Computed values

## Pd4Pt3Ga (C2/m)
r2SCAN meta-GGA results
plasma energy: 3.88 eV
root-mean-square Fermi velocity: 2.74 ×10⁵ m/s
ρλ: 10.6 ×10⁻¹⁶ Ω m²
minimum unscreened plasma frequency: 3.40 eV
maximum plasma frequency: 4.13 eV
resistivity scaling figure of merit ρλ for the best axis: 9.52 ×10⁻¹⁶ Ω m²

## PuZrF7 (P2_1)
r²SCAN+U results
local magnetic moment on Pu: 4.39 Bohr magnetons

## CsBaPTe4 (P2_1/m)
r²SCAN+rVV10 results
volume: 39.8 A^3/atom

## NaSr2CrF8 (P2_1/c)
r²SCAN+U results
energy above the ground-state hull: 0.0 meV/atom
volumetric mass density: 4.03 g/cm3

## Sr2PdF6 (Cmce)
r2SCAN meta-GGA results
electron band mass: 47.00 m_e

## MgMnGe (Pnma)
r2SCAN meta-GGA results
shortest Mn–Ge bond length: 2.55 Å
shortest Mg–Ge bond length: 2.79 Å

## P2Se7 (P-1)
r²SCAN+rVV10 shifted to the HSE06 gap results
calculated onset energy in excess of the band gap E_g: 0.14 eV
lowest photon energy with direct absorption coefficient α_dir ≥ 10 μm⁻¹: 2.15 eV
linear absorption coefficient (direct transitions, 589 nm): 8.0 per μm
theoretical maximum power conversion efficiency of a 0.5 μm thick solar cell from direct absorption: 23.2 %

## La3Bi (Pm-3m)
r²SCAN+rVV10 results
shortest La–Bi bond length: 3.56 Å
La–La nearest-neighbor distance: 3.56 Å

## Ba2Cu2US5 (C2/m)
r2SCAN meta-GGA results
electron band mass: 6.20 m_e

## iron disilicide (FeSi2) (P4/mmm)
r2SCAN meta-GGA results
C11: 345 GPa
C12: 88.5 GPa
C13: 110 GPa
C33: 495 GPa
C44: 139 GPa
C66: 137 GPa

## LiCeO2 (P2_1/c)
r²SCAN+U shifted to the HSE06 gap results
lowest photon energy with direct absorption coefficient α_dir ≥ 1 μm⁻¹: 2.91 eV
calculated onset energy in excess of the band gap E_g: 0.03 eV
lowest photon energy with direct absorption coefficient α_dir ≥ 10 μm⁻¹: 3.11 eV
linear absorption coefficient (direct transitions, 589 nm): 0.00 per μm
theoretical maximum power conversion efficiency of a 0.5 μm thick solar cell from direct absorption: 5.6 %

## La2CuScS5 (Pnma)
HSE06 hybrid DFT results
calculated minimum direct energy gap: 1.35 eV
calculated energy gap including spin-orbit interaction: 1.35 eV

## CsCdVBr6 (C2)
r²SCAN+U+rVV10 results
electron occupation of the 5p subshell per cesium atom: 6.0
Cs 5p-band center vs. VBM (occupied states): -6.93 eV
electron occupation of the 4d subshell per cadmium atom: 10
Cd 4d-band center vs. VBM (occupied states): -7.17 eV
electron occupation of the 3d subshell per vanadium atom: 3.4
V 3d-band center vs. VBM (occupied states): -1.52 eV

## GaCr3VTe8 (R3m)
r²SCAN+rVV10 results
Ga 4s projected DOS at the Fermi level (states/eV per Ga atom): 0.024
Ga 4p projected DOS at the Fermi level (states/eV per Ga atom): 0.016
Cr 3d projected DOS at the Fermi level (states/eV per Cr atom): 0.099
V 3d projected DOS at the Fermi level (states/eV per V atom): 0.60
Te 5s projected DOS at the Fermi level (states/eV per Te atom): 0.004
Te 5p projected DOS at the Fermi level (states/eV per Te atom): 0.11

## CsGdBeF6 (P2_1/m)
r2SCAN meta-GGA results
shortest Be–F bond length: 1.55 Å
shortest Gd–F bond length: 2.30 Å
shortest Cs–F bond length: 2.98 Å

## Sr3Co2RuO9 (P1), 99Ru Mössbauer spectrum
r2SCAN meta-GGA results
Ru isomer shift δ (vs. Ru metal): 0.23 mm/s
Ru quadrupole coupling constant: -0.31 mm/s
principal component of the electric field gradient at the ruthenium site: -3.98 ×10²¹ V/m²
EFG asymmetry parameter η at the Ru site: 0.47

## BaPdGe2 (Cmcm)
r2SCAN meta-GGA results
plasma energy: 4.32 eV
root-mean-square Fermi velocity: 5.40 ×10⁵ m/s
ρλ: 15.1 ×10⁻¹⁶ Ω m²
minimum unscreened plasma frequency: 2.37 eV
maximum plasma frequency: 5.49 eV
resistivity scaling figure of merit ρλ for the best axis: 9.31 ×10⁻¹⁶ Ω m²

## TlBa2O3Br (P4/nmm)
r2SCAN meta-GGA results
energy above the ground-state hull: 17 meV/atom
cohesive energy of the solid: 4.41 eV/atom
volumetric mass density: 6.80 g/cm3
SOC-corrected formation energy: -2.110 eV/atom

## K4P4O8N4H4·4H2O (P2_1/c)
r2SCAN meta-GGA results
hole effective mass along [100]: 16 m_e

## NaCoAsCl6 (P312)
r²SCAN+U results
magnetization M: 0.00 μB/atom

## UNi2Si2 (I4/mmm)
r2SCAN meta-GGA results
calculated VBM–CBM gap: 0.00 eV
expt.: band gap 0 eV (ThCr2Si2 type, a metal, no gap)

## RuAl3 (P4_2/mnm)
r2SCAN meta-GGA results
C11: 236 GPa
C12: 71.8 GPa
C13: 94.5 GPa
C33: 139 GPa
C44: 92.8 GPa
C66: 94.3 GPa

## PdZrTe2 (P3m1)
r²SCAN+rVV10 results
formation enthalpy: -0.88 eV/atom

## Gd2ZnGa3 (Cm)
r2SCAN meta-GGA results
maximum ρλ over the transport axes: 37.2 ×10⁻¹⁶ Ω m²
spin polarisation of the current: 36 %

## Hf2CSb (R-3m)
r2SCAN meta-GGA results
Im ε_inter at ħω = 3 eV: 9.9
Im ε_inter at ħω = 5 eV: 12

## Ca2IrSn2 (C2/m)
r2SCAN meta-GGA results
maximum ρλ over the transport axes: 39.5 ×10⁻¹⁶ Ω m²

## LaYMg2Ni8 (R3m)
r2SCAN meta-GGA results
plasma energy: 3.04 eV
root-mean-square Fermi velocity: 3.05 ×10⁵ m/s
ρλ: 17.9 ×10⁻¹⁶ Ω m²
minimum unscreened plasma frequency: 2.96 eV
maximum plasma frequency: 3.07 eV
resistivity scaling figure of merit ρλ for the best axis: 17.4 ×10⁻¹⁶ Ω m²

## NiMnNp2S5 (Cmc2_1)
r2SCAN meta-GGA results
density of states at the Fermi level: 0.30 per eV per atom

## Dy2Au2Sn (P42/mnm)
r2SCAN meta-GGA results
real permittivity ε′ at 633 nm: 0.92
imaginary part of the relative permittivity at 633 nm: 23

## BaRuZn3 (Pm-3m)
r2SCAN meta-GGA results
bulk modulus B_0: 69 GPa

## CaNp4O12 (C2/m)
r2SCAN meta-GGA results
electron effective mass m_n* (density of states): 10 m_e
effective density of states at the conduction band edge at 300 K: 8.2e+20 per cm³
separation between the lowest conduction band and the next one of the same spin: 0.00 eV
hole effective mass m_p*: 33 m_e
density of states effective mass of holes: 18 m_e
hole effective density of states (Nv) at 300 K: 1.9e+21 per cm³

## Ni3Cu4Ge2 (P-62m)
r2SCAN meta-GGA results
density of states at the Fermi level: 0.36 per eV per atom